DFT results

Calculations on BaK2Ge4B14N14 [No. 1] with r2SCAN meta-GGA yield a ΔH_f of -1.15 eV per atom. Calculations on Al3Au4RuCo [No. 63] with r2SCAN meta-GGA yield a ΔH_f of -0.39 eV per atom. With DFT (PBEsol), we obtain for Zn2CuNi8Si12P [No. 216] a ΔH_f of -0.40 eV per atom. With r2SCAN meta-GGA, we obtain for HfCe2O5 [No. 62] a ρ of 7.04 g/cc, an energy relative to competing phases of 35 meV atom⁻¹ and an E_coh of 7.30 eV per atom. With DFT (PBEsol), we obtain for the (211) face of Ga2TaLi [No. 123] a WF of 3.99 eV. With r2SCAN meta-GGA, we obtain for AlPtSc [No. 62] an electrical resistivity due to phonon scattering at room temperature in the direction of highest conductivity, calculated with r²SCAN of 24.67 μΩ cm, a ratio of the largest to the smallest principal resistivity calculated with r2SCAN of 2.23, an electrical resistivity due to phonon scattering at 77 K, calculated with Ziman's formula and the r2SCAN functional of 5.05 μΩ cm, a r2SCAN phonon-limited TCR at room temperature of 0.365 % per K, a τ_Drude (300 K, r2SCAN) of 11.7 fs and an intraband plasma energy at the r2SCAN level of 3.71 eV. Calculations on MoTaB2 [No. 38] with r2SCAN meta-GGA yield a ΔH_f of -0.71 eV per atom. Calculations on TaScCN [No. 129] with r2SCAN meta-GGA yield a total magnetic moment per atom of 0.00 μB/atom.